SnTeSe<sub>4</sub> in C2/m
functional: HSE06 + SOC
intrinsic electron or hole concentration at 300 K: 1.7e+15 per cm³
intrinsic electron or hole concentration at 600 K: 5.8e+17 per cm³
intrinsic electron or hole concentration at 900 K: 5.8e+18 per cm³

SrY<sub>2</sub>GeN<sub>4</sub> in Cmcm
functional: r2SCAN + SOC
intrinsic electron or hole concentration at 900 K: 1.8e+16 per cm³

Ag4SiO4 in P42/n
functional: r2SCAN + SOC
remark: The undoped crystal's own electrons and holes change the coefficient by 10 μV/K or more up to 10¹⁸ per cm³ at 900 K, and the second set's often at heavier doping and lower temperature too. Those values hang on the gap, and on giving electrons and holes the same relaxation time. r2SCAN usually makes a gap too narrow. HSE06 gives these bands a gap of 1.84 eV
intrinsic electron or hole concentration at 600 K: 1e+16 per cm³
intrinsic electron or hole concentration at 900 K: 4.8e+17 per cm³

Li<sub>2</sub>IrIn in F-43m
functional: r2SCAN + SOC
remark: The undoped crystal's own electrons and holes change the coefficient by 10 μV/K or more up to 10²¹ per cm³ at 300 K, up to 10²¹ at 600 K and up to 10²¹ at 900 K, and the second set's often at heavier doping and lower temperature too. Those values, of which some even have their sign reversed, hang on the overlap, and on giving electrons and holes the same relaxation time. HSE06 gives these bands no gap
intrinsic electron or hole concentration at 300 K: 7.4e+21 per cm³
intrinsic electron or hole concentration at 600 K: 7.4e+21 per cm³
intrinsic electron or hole concentration at 900 K: 7.5e+21 per cm³

ordered Cd<sub>0.25</sub>Zn<sub>0.75</sub>O in P3m1
functional: HSE06 + SOC
intrinsic electron or hole concentration at 900 K: 2.1e+15 per cm³

Ca<sub>3</sub>Si<sub>2</sub>P<sub>4</sub> in P2<sub>1</sub>/c
functional: HSE06 + SOC
intrinsic electron or hole concentration at 900 K: 7.9e+15 per cm³

Ag2InBSe4 in I-4
functional: r2SCAN + SOC
remark: The undoped crystal's own electrons and holes change the coefficient by 10 μV/K or more up to 10¹⁸ per cm³ at 900 K, and the second set's often at heavier doping and lower temperature too. Those values hang on the gap, and on giving electrons and holes the same relaxation time. r2SCAN usually makes a gap too narrow. HSE06 gives these bands a gap of 1.51 eV
intrinsic electron or hole concentration at 600 K: 3.8e+15 per cm³
intrinsic electron or hole concentration at 900 K: 1.6e+17 per cm³

cubic cesium lead chloride
functional: HSE06 + SOC
intrinsic electron or hole concentration at 900 K: 1.8e+15 per cm³

Cu<sub>3</sub>PSe<sub>4</sub> (copper selenophosphate) in I-42m
functional: r2SCAN + SOC
remark: The undoped crystal's own electrons and holes change the coefficient by 10 μV/K or more up to 10¹⁸ per cm³ at 300 K, up to 10¹⁹ at 600 K and up to 10²⁰ at 900 K, and the second set's often at heavier doping and lower temperature too. Those values, of which some even have their sign reversed, hang on the gap, and on giving electrons and holes the same relaxation time. r2SCAN usually makes a gap too narrow. HSE06 gives these bands a gap of 0.89 eV
intrinsic electron or hole concentration at 300 K: 1.7e+17 per cm³
intrinsic electron or hole concentration at 600 K: 6.4e+18 per cm³
intrinsic electron or hole concentration at 900 K: 3.2e+19 per cm³

CuMg<sub>2</sub>InSe<sub>4</sub> in Cm
functional: r2SCAN + SOC
remark: The undoped crystal's own electrons and holes change the coefficient by 10 μV/K or more up to 10¹⁸ per cm³ at 300 K, up to 10¹⁹ at 600 K and up to 10²⁰ at 900 K, and the second set's often at heavier doping and lower temperature too. Those values, of which some even have their sign reversed, hang on the gap, and on giving electrons and holes the same relaxation time. r2SCAN usually makes a gap too narrow. HSE06 gives these bands a gap of 1.02 eV
intrinsic electron or hole concentration at 300 K: 6.4e+16 per cm³
intrinsic electron or hole concentration at 600 K: 2.3e+18 per cm³
intrinsic electron or hole concentration at 900 K: 1e+19 per cm³

ZrTi<sub>2</sub>Ni<sub>2</sub>Pd<sub>2</sub>As<sub>4</sub> in Pm
functional: r2SCAN + SOC
remark: The undoped crystal's own electrons and holes change the coefficient by 10 μV/K or more up to 10²⁰ per cm³ at 300 K, up to 10²¹ at 600 K and up to 10²¹ at 900 K, and the second set's often at heavier doping and lower temperature too. Those values, of which some even have their sign reversed, hang on the overlap, and on giving electrons and holes the same relaxation time. r2SCAN can close a real gap
intrinsic electron or hole concentration at 300 K: 2.5e+20 per cm³
intrinsic electron or hole concentration at 600 K: 4.2e+20 per cm³
intrinsic electron or hole concentration at 900 K: 6.7e+20 per cm³

TbIr3B2 in P6/mmm
functional: r2SCAN + SOC
remark: The undoped crystal's own electrons and holes change the coefficient by 10 μV/K or more up to 10²¹ per cm³ at 300 K, up to 10²¹ at 600 K and up to 10²¹ at 900 K, and the second set's often at heavier doping and lower temperature too. Those values, of which some even have their sign reversed, hang on the overlap, and on giving electrons and holes the same relaxation time. r2SCAN can close a real gap. In the DFT code and without spin-orbit coupling, HSE06 gives these bands no gap
intrinsic electron or hole concentration at 300 K: 2.5e+21 per cm³
intrinsic electron or hole concentration at 600 K: 2.7e+21 per cm³
intrinsic electron or hole concentration at 900 K: 2.8e+21 per cm³

half-Heusler ScNiBi in F-43m
functional: r2SCAN + SOC
remark: The undoped crystal's own electrons and holes change the coefficient by 10 μV/K or more up to 10¹⁸ per cm³ at 300 K, up to 10²⁰ at 600 K and up to 10²⁰ at 900 K, and the second set's often at heavier doping and lower temperature too. Those values, of which some even have their sign reversed, hang on the gap, and on giving electrons and holes the same relaxation time. HSE06 gives these bands a gap of 0.18 eV
intrinsic electron or hole concentration at 300 K: 9.4e+17 per cm³
intrinsic electron or hole concentration at 600 K: 1.8e+19 per cm³
intrinsic electron or hole concentration at 900 K: 6.3e+19 per cm³

TbIrSi<sub>3</sub> in I4mm
functional: r2SCAN + SOC
remark: The undoped crystal's own electrons and holes change the coefficient by 10 μV/K or more up to 10²¹ per cm³ at 300 K, up to 10²¹ at 600 K and up to 10²¹ at 900 K, and the second set's often at heavier doping and lower temperature too. Those values hang on the overlap, and on giving electrons and holes the same relaxation time. In the DFT code and without spin-orbit coupling, HSE06 gives these bands no gap
intrinsic electron or hole concentration at 300 K: 3.4e+21 per cm³
intrinsic electron or hole concentration at 600 K: 3.4e+21 per cm³
intrinsic electron or hole concentration at 900 K: 3.5e+21 per cm³

Bi4Te3Se3 in R3m
functional: r2SCAN + SOC
remark: The undoped crystal's own electrons and holes change the coefficient by 10 μV/K or more up to 10¹⁹ per cm³ at 300 K, up to 10²⁰ at 600 K and up to 10²⁰ at 900 K, and the second set's often at heavier doping and lower temperature too. Those values, of which some even have their sign reversed, hang on the gap, and on giving electrons and holes the same relaxation time. r2SCAN usually makes a gap too narrow. HSE06 gives these bands a gap of 0.17 eV
intrinsic electron or hole concentration at 300 K: 1.2e+18 per cm³
intrinsic electron or hole concentration at 600 K: 1.3e+19 per cm³
intrinsic electron or hole concentration at 900 K: 3.5e+19 per cm³

2H-tungsten disulfide
functional: HSE06 + SOC
intrinsic electron or hole concentration at 900 K: 9.7e+15 per cm³

CuTaS<sub>3</sub> in Pnma
functional: HSE06 + SOC
intrinsic electron or hole concentration at 600 K: 4e+15 per cm³
intrinsic electron or hole concentration at 900 K: 3.1e+17 per cm³

AgCu2TaSe4 in P-42m
functional: r2SCAN + SOC
intrinsic electron or hole concentration at 900 K: 6.7e+15 per cm³

CuIn<sub>2</sub>AsS<sub>2</sub> in I-4m2
functional: r2SCAN + SOC
remark: The undoped crystal's own electrons and holes change the coefficient by 10 μV/K or more up to 10¹⁹ per cm³ at 300 K, up to 10²⁰ at 600 K and up to 10²⁰ at 900 K, and the second set's often at heavier doping and lower temperature too. Those values, of which some even have their sign reversed, hang on the overlap, and on giving electrons and holes the same relaxation time. r2SCAN can close a real gap. HSE06 gives these bands a gap of 0.63 eV
intrinsic electron or hole concentration at 300 K: 2.2e+18 per cm³
intrinsic electron or hole concentration at 600 K: 9.1e+18 per cm³
intrinsic electron or hole concentration at 900 K: 2.3e+19 per cm³

TlPt2S3 in P-3m1
functional: r2SCAN + SOC
remark: The undoped crystal's own electrons and holes change the coefficient by 10 μV/K or more up to 10¹⁹ per cm³ at 900 K, and the second set's often at heavier doping and lower temperature too. Those values hang on the gap, and on giving electrons and holes the same relaxation time. r2SCAN usually makes a gap too narrow. HSE06 gives these bands a gap of 1.51 eV
intrinsic electron or hole concentration at 600 K: 9.5e+15 per cm³
intrinsic electron or hole concentration at 900 K: 6.5e+17 per cm³

HfCoP in Pnma
functional: r2SCAN + SOC
remark: The undoped crystal's own electrons and holes change the coefficient by 10 μV/K or more up to 10²¹ per cm³ at 300 K, up to 10²¹ at 600 K and up to 10²¹ at 900 K, and the second set's often at heavier doping and lower temperature too. Those values, of which some even have their sign reversed, hang on the overlap, and on giving electrons and holes the same relaxation time. r2SCAN can close a real gap. HSE06 gives these bands no gap
intrinsic electron or hole concentration at 300 K: 1.3e+20 per cm³
intrinsic electron or hole concentration at 600 K: 3.1e+20 per cm³
intrinsic electron or hole concentration at 900 K: 6e+20 per cm³

CdS (cadmium sulfide) in R3m
functional: r2SCAN + SOC
intrinsic electron or hole concentration at 900 K: 1.7e+15 per cm³

Al<sub>2</sub>Te<sub>5</sub> in C2/m
functional: r2SCAN + SOC
remark: The undoped crystal's own electrons and holes change the coefficient by 10 μV/K or more up to 10¹⁸ per cm³ at 900 K, and the second set's often at heavier doping and lower temperature too. Those values hang on the gap, and on giving electrons and holes the same relaxation time. r2SCAN usually makes a gap too narrow. HSE06 gives these bands a gap of 1.38 eV
intrinsic electron or hole concentration at 600 K: 1.2e+15 per cm³
intrinsic electron or hole concentration at 900 K: 1.1e+17 per cm³

WSe<sub>2</sub> (tungsten diselenide) in P6<sub>3</sub>mc
functional: HSE06 + SOC
intrinsic electron or hole concentration at 900 K: 2e+16 per cm³